Simulation summary

## RbCs$_{3}$Br$_{4}$F$_{4}$ (space group No. 38)
r2SCAN results
remark: doubtful
hole mass (harmonic mean over directions): 2.731 m_e

## ZnAu$_{2}$Mn, film with its surfaces parallel to the (110) planes, about 9 Å thick, with Ag for the outermost Au
AM05 results
net magnetic moment: 1.0 μB/atom

## chalcopyrite ZnSiP2 (space group I-42d), Ir substituting for Si, 1 in 10
HSE06 results
calculated widest gap near the Fermi level: 0.570 eV
calculated gap between filled and empty levels: 0.501 eV
net spin moment of the cell: 1 μB
largest spin moment on one atom: 0.312 μB
measured: undoped ZnSiP2 (chalcopyrite, I-42d): band gap = 2.05 eV (single crystal, 298 K, approximate value)

## Pt$_{2}$Sn$_{3}$S$_{10}$ (space group No. 12), 2D slab, 1 layer
SevenNet-0+D3(BJ) (machine-learned potential) results
cleavage energy: 0.4 J/m2

## LaGeI (space group No. 164), neutral vacancy on the Ge sublattice (V$_{\mathrm{Ge}}$), 24-atom cell, from the pure elements
HSE06+D3(BJ) results
remark: doubtful: it includes the strain energy of another functional's geometry
formation energy: 0.8 eV

## Ag9GaSn17 (space group I4mm)
LDA results
density of states within about 0.4 eV of the Fermi level: 0.389 states/eV per atom

## RaPo$_{3}$ (space group No. 127), (100)-oriented surface, 12.3 Å film
r2SCAN results
surface energy: 0.3 J/m2

## Au$_{2}$CaSr$_{3}$O$_{4}$Cl$_{2}$ (space group No. 6)
DD-RSH-CAM results
calculated band gap: 5.4 eV

## Pt3In (space group C2/m), Ge substituting for In, 1 in 8
PBEsol results
density of states within about 0.4 eV of the Fermi level: 0.638 states/eV per atom

## Sn$_{4}$Au$_{2}$Pd (space group No. 12), (010)-oriented surface, 10.4 Å film
r2SCAN+SOC results
density of states within about 0.2 eV of the Fermi level: 0.421 states/eV per atom

## Al$_{3}$Rh (space group No. 194), Ga substituting for Al (Ga$_{\mathrm{Al}}$) (3-fold site), 1 in 24
r2SCAN results
substitution energy: 0.4 eV

## Ga$_{8}$Pt$_{6}$Ge (space group No. 148)
BEEF-vdW results
remark: doubtful: it includes the strain energy of another functional's geometry
formation energy: -0.5 eV/atom

## Ca$_{2}$GeS$_{4}$ (space group No. 4), As substituting for S (As$_{\mathrm{S}}$) (site 3 of 4), 1 in 16
PBEsol results
substitution energy: 2.4 eV

## GaNi$_{2}$Sc$_{3}$ (space group No. 123), (110)-oriented surface, 6.7 Å film
r2SCAN results
density of states within about 0.2 eV of the Fermi level: 0.669 states/eV per atom

## IrMo$_{3}$Ta$_{4}$ (space group No. 47)
PBEsol+DMFT results
largest lasting moment of a d shell in the paramagnet: 0.062 μB
largest instantaneous moment of a d shell: 1.705 μB

## Zn$_{7}$S$_{5}$SeTe (space group No. 160), neutral vacancy on the Zn sublattice (V$_{\mathrm{Zn}}$) (site 6 of 7), 42-atom cell, from the pure elements
r2SCAN+D3(BJ)-ATM results
remark: doubtful: it includes the strain energy of another functional's geometry
formation energy: 3.9 eV